First-principles data

SiC (silicon carbide) (F-43m), C recoil, PKA bonded to 4 Si, 184-atom supercell, T = 0 K, recoil about 3° off [100] and 52° from the direction to a bonded neighbor, impact parameter 0.2 Å with the C atom 4.3 Å ahead
functional: r2SCAN molecular dynamics
largest single-atom E_kin excluding the struck atom, following a recoil of 11.9 eV: 1.2 eV
largest single-atom E_kin excluding the struck atom, following a recoil of 14.3 eV: 2.2 eV
largest single-atom E_kin excluding the struck atom, following a recoil of 17.2 eV: 2.3 eV
largest single-atom E_kin excluding the struck atom, following a recoil of 18.8 eV: 1.1 eV
largest single-atom E_kin excluding the struck atom, following a recoil of 20.6 eV: 1.0 eV

Si (silicon) (Fd-3m), Si recoil, coordination 4 Si, 144-atom box, 0 K, recoil angle ≈3° to [221] and 19° to a PKA-to-neighbor bond vector, impact parameter b = 0.8 Å for Si 2.2 Å ahead
functional: r2SCAN molecular dynamics
largest single-atom E_kin excluding the struck atom, following a recoil of 17.2 eV: 9.1 eV

Al2O3 (aluminum oxide), Al recoil, corundum, PKA CN = 6 (O), N = 190 atoms, T = 0 K, impulse ~3° off a ligand→PKA vector and 14° off a PKA→ligand vector, polar angle 61° from c, impact parameter b = 0.5 Å for the O atom 1.9 Å ahead
functional: r2SCAN molecular dynamics
largest single-atom E_kin excluding the struck atom, following a recoil of 11.9 eV: 4.6 eV
largest single-atom E_kin excluding the struck atom, following a recoil of 17.2 eV: 7.4 eV
largest single-atom E_kin excluding the struck atom, following a recoil of 20.6 eV: 9.4 eV
largest single-atom E_kin excluding the struck atom, following a recoil of 24.8 eV: 11.6 eV
largest single-atom E_kin excluding the struck atom, following a recoil of 27.1 eV: 13.1 eV
largest single-atom E_kin excluding the struck atom, following a recoil of 29.7 eV: 14.5 eV

Si3N4 (silicon nitride), N recoil, β-Si3N4 structure, on a threefold axis, bonded to 3 Si, 182-atom cell at 0 K, kicked along [-0.81 1 -0.19 -0.42], 18° from pointing at a bonded neighbour, on a line that passes 0.6 Å from the Si atom 1.6 Å ahead
functional: r2SCAN molecular dynamics
largest single-atom E_kin excluding the struck atom, following a recoil of 32.6 eV: 14.4 eV
largest single-atom E_kin excluding the struck atom, following a recoil of 35.7 eV: 15.8 eV